Simulation summary

S1 Se1 Zn2 [P-4m2, no. 115], neutral Se vacancy, 32-atom supercell, elemental reference states / r2SCAN / formation energy 3.8 eV
magnesium palladium phosphide (MgPd₅P) [P4/mmm, no. 123], neutral Mg antisite on the Pd site (12-fold site), 28-atom supercell, elemental reference states / r2SCAN / formation energy -0.2 eV
PdAu₄Cu₃Sn₄ intermetallic [C2/m, no. 12], neutral Sn antisite on the Cu site (site 1 of 3), 36-atom supercell, elemental reference states / LDA (remark: doubtful) / formation energy 0.6 eV
8H-ZnS [P6₃mc, no. 186], neutral S vacancy (site 3 of 4), 48-site supercell, μ_Zn at the Zn-rich limit / MACE-MPA-0 (machine-learned potential) / formation energy 2.1 eV
I1 S1 Sb1 [Pnma, no. 62], neutral Li interstitial defect, 24-atom supercell, elemental reference states / PBE+D3 (remark: doubtful: it includes the strain energy of another functional's geometry) / formation energy -0.6 eV
MnCuAl₄ intermetallic [I422, no. 97], neutral Mn antisite on the Al site, 24-atom supercell, elemental reference states / MACE-MPA-0 (machine-learned potential) / formation energy 0.8 eV
Al5P3As2 [R3m], neutral P-on-As antisite (site 2 of 2), 30-atom cell, from the pure elements / MACE-MPA-0 (machine-learned potential) / formation energy -0.4 eV
magnesium cadmium fluoride (Mg₃CdF₈) [P2/m, no. 10], neutral F vacancy (site 3 of 4), 24-atom supercell, elemental reference states / SevenNet-0 (machine-learned potential) / formation energy 4.0 eV
cadmium titanium tin oxide (Cd₂TiSnO₆) [R3, no. 146], neutral Ti vacancy, 40-atom supercell, elemental reference states / r2SCAN / formation energy 16.0 eV
tantalum tin selenide (TaSn₃Se₈) [P2/m, no. 10], neutral Ta antisite on the Sn site (site 1 of 2), 24-atom supercell, elemental reference states / SevenNet-0 (machine-learned potential) (remark: doubtful: it includes the strain energy of another functional's geometry) / formation energy -1.4 eV
rutile SnO2 [P42/mnm], neutral O interstitial, 24-atom cell, Sn-rich / PBE / formation energy 4.9 eV
hafnium niobium oxide (HfNbO₄) [P-4m2, no. 115], neutral Hf antisite on the Nb site, 24-atom supercell, elemental reference states / SevenNet-l3i5 (machine-learned potential) / formation energy -3.6 eV
Hf1 S1 Se3 Zr1 [P3m1, no. 156], neutral S vacancy, +0.75% biaxial (0001) strain, 24-atom supercell, elemental reference states / PBE+D3(BJ) / formation energy 4.0 eV
CoNi2B3 [Amm2], neutral B vacancy (site 1 of 4), 36-atom cell, from the pure elements / PET-OMAD-S (machine-learned potential) / formation energy 0.7 eV
Rh₂Ni₃Al₁₀ intermetallic [P4/mmm, no. 123], neutral Ni antisite on the Al site (next to 6 Al and 4 Ni), 30-atom supercell, elemental reference states / PBE (remark: doubtful: it includes the strain energy of another functional's geometry) / formation energy 0.3 eV
gallium aluminum nitride (GaAlN₂) [P3m1, no. 156], neutral Ga self-interstitial, 36-atom supercell, elemental reference states / PET-OMat-S (machine-learned potential) / formation energy 8.0 eV
zirconium chloride (ZrCl₃) [P6₃/mcm, no. 193], neutral Cl vacancy, 24-site supercell, μ_Cl at the Cl-rich limit / PET-OMat-S (machine-learned potential) (remark: doubtful: it includes the strain energy of another functional's geometry) / formation energy 3.8 eV
Ge2 Pb1 Si1 [R3m, no. 160], neutral Pb vacancy, 28-atom supercell, elemental reference states / revPBE (remark: doubtful: it includes the strain energy of another functional's geometry) / formation energy -1.0 eV
LiRuZn₂ intermetallic [Fm-3m, no. 225], neutral Zn vacancy, 32-atom supercell, elemental reference states / PBE / formation energy 2.1 eV
LiYCu₄ intermetallic [F-43m, no. 216], neutral O interstitial defect, 24-atom supercell, elemental reference states / LDA (remark: doubtful: it includes the strain energy of another functional's geometry) / formation energy -3.8 eV
copper rhodium selenide (CuRh₂Se₄) [I4₁/amd, no. 141], neutral Rh antisite on the Cu site, 28-atom supercell, elemental reference states / r2SCAN / formation energy 0.2 eV
niggliite (PtSn), neutral O interstitial defect, 32-site supercell, μ_Sn at the Sn-rich limit / PBE / formation energy 0.2 eV
Ga5AlN6 [P31m], neutral N vacancy (site 1 of 3), 36-atom cell, from the pure elements / MACE-MPA-0 (machine-learned potential) / formation energy 4.0 eV
rock-salt SnSe [Fm-3m], neutral Se vacancy, 32-atom cell, Se-rich / optB86b-vdW (remark: doubtful: it includes the strain energy of another functional's geometry) / formation energy 2.0 eV
As1 In4 N1 P2 [R3m, no. 160], neutral In vacancy (next to 1 N), 32-atom supercell, elemental reference states / PW91 (remark: doubtful: it includes the strain energy of another functional's geometry) / formation energy 3.6 eV
SrZn₁₃ intermetallic [Fm-3c, no. 226], neutral Zn vacancy (12-fold site), 28-site supercell, μ_Sr at the Sr-rich limit / PBE (remark: doubtful: it includes the strain energy of another functional's geometry) / formation energy 0.3 eV
MgV2O6 [C2/m], neutral V vacancy, 27-atom cell, from the pure elements / r2SCAN (remark: doubtful: it includes the strain energy of another functional's geometry) / formation energy 11.4 eV
As2 Ga4 In3 P5 [Cm, no. 8], neutral As antisite on the Ga site (site 2 of 4), 28-atom supercell, elemental reference states / PBE / formation energy 2.0 eV
Al3 As2 P1 [P3m1, no. 156], neutral P antisite on the Al site (next to 1 As and 3 P), in-plane biaxial strain of +1.2%, (0001) orientation (pseudocubic {111}), 24-atom simulation cell, elemental phases as reference / PBEsol / formation energy 2.6 eV
KTaO3 [Pm-3m], neutral Ta vacancy, 35-atom cell, from the pure elements / BLYP (remark: doubtful: it includes the strain energy of another functional's geometry) / formation energy 18.7 eV
S1 Se1 Zr1 [P3m1, no. 156], neutral S vacancy, 27-atom supercell, elemental reference states / LDA (remark: doubtful: it includes the strain energy of another functional's geometry) / formation energy 3.5 eV
Zn4TeSe3 [P-43m], neutral Te-on-Se antisite, 32-atom cell, from the pure elements / MACE-MPA-0 (machine-learned potential) / formation energy 0.5 eV